Calculations on InGa3O6 (R-3) (R-3 chemical order, 12% hetero-pairs) with PBE+D3(BJ) (remark: doubtful: it includes the strain energy of another functional's geometry) yield a ΔHf of -1.8 eV per atom.

Calculations on VMoS2Se2 (P3m1) with PBE+D3(BJ) yield a ΔHf of -0.8 eV per atom.

Calculations on MgCu2Zn3O6 (R3) with GGA-PBE yield a ΔHf of -1.3 eV per atom.

Calculations on Cd2GeSiO6 (R3) with GGA-PBEsol yield a ΔHf of -1.8 eV per atom.

Calculations on TiNiGeSi (Pmn21) with GGA-PBE (remark: doubtful: it includes the strain energy of another functional's geometry) yield a ΔHf of -0.4 eV per atom.

With DFT-LDA, we obtain for Ni3Ga2Sn2 (Cm) a ΔHf of -0.2 eV per atom.

With PET-OMat-S (machine-learned potential), we obtain for AuSn2Sb2 (C2/c) a ΔHf of 0.0 eV per atom.

Calculations on LaSb2As3 (P-6m2) with GGA-PBE yield a ΔHf of -0.3 eV per atom.

Calculations on Cs4GaTaCl12 (R-3m) with GGA-PBE (remark: doubtful: it includes the strain energy of another functional's geometry) yield a ΔHf of -1.7 eV per atom.

Calculations on PbReO3 (P63mc) with r²SCAN (remark: doubtful: it includes the strain energy of another functional's geometry) yield a ΔHf of -1.2 eV per atom.

Calculations on Li5ClBr4 (I4/mmm) with WC (remark: doubtful: it includes the strain energy of another functional's geometry) yield a ΔHf of -1.7 eV per atom.

With GGA-PBE, we obtain for KBiHf2O6 (C2/m) a ΔHf of -2.5 eV per atom.